{"formula": "a single Mo adatom on Mo(110) with W in a quarter of its top layer", "xc": "r2SCAN+rVV10", "remark": "the added element's arrangement is assumed", "distance to the nearest Mo atom (at its lowest site) [Å]": 2.39, "height above the clean surface's outermost atom (at its lowest site) [Å]": 1.81, "Bader charge (at its lowest site) [e]": -0.11, "magnitude of its Hirshfeld spin moment (at its lowest site) [μB]": 0.00}